Simulation summary

Q: What does rev-vdW-DF2 give for Ti(NH<sub>2</sub>)F<sub>4</sub>* → Ti(NH<sub>2</sub>)F<sub>3</sub>* + F* on N/Ti-terminated TiN(100)?
A: The titanium-fluorine distance in the activated complex (bond being broken) is 3.32 Å, the magnitude of the imaginary vibrational wavenumber at the saddle point, slab kept rigid is 115 cm^-1, the q<sub>ads</sub>(TS), net Bader charge is -1.26 e and the zero-point energy correction to the forward activation energy is -0.01 eV.

Q: What does rev-vdW-DF2 give for TiF<sub>3</sub>(ads) → TiF<sub>2</sub>(ads) + F(ads) on Si-terminated C54-phase TiSi<sub>2</sub>(111) (remark: the saddle has no imaginary mode on a rigid slab)?
A: The titanium-fluorine distance in the activated complex (bond being broken) is 2.90 Å, the q<sub>ads</sub>(TS), net Bader charge is -0.46 e and the zero-point energy correction to the forward activation energy is -0.02 eV.

Q: What does rev-vdW-DF2 give for TiF<sub>4</sub>* + AlI<sub>2</sub>* -> AlFI<sub>2</sub>* + TiF<sub>3</sub>* on γ-TiAl(110) with Al termination?
A: The titanium-fluorine distance in the activated complex (bond being broken) is 2.69 Å, the forming F-Al bond distance at the TS is 2.04 Å, the magnitude of the imaginary vibrational wavenumber at the saddle point, slab kept rigid is 95 cm^-1, the q<sub>ads</sub>(TS), net Bader charge is -2.65 e and the zero-point energy correction to the forward activation energy is -0.03 eV.